Formula  Symmetry  Theory  Remark  Bulk modulus [GPa]
Fe1 Ni1 O2  C2/m, #12  CHGNet 0.3.0 (machine-learned potential)  doubtful: it relaxed to a cell whose proportions differ from the given one's by over 8%  94
Sr3SnTi2O9  P-3m1  rigid-ion Morse (force field)  -  164
Mo3 N4 W1  P-3m1, #164  PET-OMat-S (machine-learned potential)  -  357
Co3Ni3Cd2N2  P-4m2  PET-OMat-S (machine-learned potential)  -  182
C6 Hf1 Nb3 Ta2  Cm, #8  PET-MAD-S 1.6 (machine-learned potential)  -  249
Fe2PtPdNi4  Amm2  PET-OMat-S (machine-learned potential)  -  166
Co5 Cu1 Ru1  P-6m2, #187  SevenNet-l3i5 (machine-learned potential)  -  197
Ga1 Sb1 Y4  R-3m, #166  PET-MAD-S 1.6 (machine-learned potential)  -  54